We ran PBEsol on HSE06 geometries on the complex formed by an iron interstitial defect and a hydrogen interstitial defect in c-silicon (charge +2, spin 3/2, about Cs symmetry, nucleus: Si with 4 Si at 2.34 to 2.36 Å, 4.79 Å from the atom with the most spin, mean of 2 alike) and found that its site spin magnetisation (Voronoi-cell integration) is 0.015 electrons.